compound & case & method & spin magnetic moment within the atom-centered spheres of the TiO at 170.93 fs into the trajectory [Bohr magnetons] \\
\hline
initially bare TiN(100), then modified (N replaced by 2 O: 1.4 per nm²) & recoil ejection of TiO from the surface, kick along the outward normal to the group TiO as a whole, which has 4 Ti-N and 1 Ti-O bonds to the surface and whose Ti lies 1.65 Å below the highest atom, 0.71 nm² cell at 0 K, one trajectory after a recoil of 7.51 eV & r2SCAN molecular dynamics & 1.13 \\